DFT results

## monoclinic CrIr6Ru2 [No. 12], ε_biax = -0.8% in the (001) plane
hybrid DFT (HSE06) results
density of electronic states g(E) within roughly 0.2 eV on either side of the Fermi level: 0.645 states/eV per atom

## rhombohedral RbRhS2 [No. 160]
r2SCAN+rVV10 results
harmonic mean of the directional hole effective masses: 1.304 m0

## tetragonal Ge2Ni7V [No. 139]
optB88-vdW results
density of electronic states g(E) within roughly 0.2 eV on either side of the Fermi level: 0.470 states/eV per atom

## hexagonal LiO2Ta [No. 194]
DFT (r2SCAN) results
heat of formation: -2.62 eV/atom